DFT results

At the optB88-vdW//rev-vdW-DF2 level, the surface step NH3* + I* ⟶ NH2* + HI* on tetragonal MoSi2(112) terminated by Si (remark: not checked against measurements) shows a reaction energy for separately adsorbed reactants and products of 1.14 eV.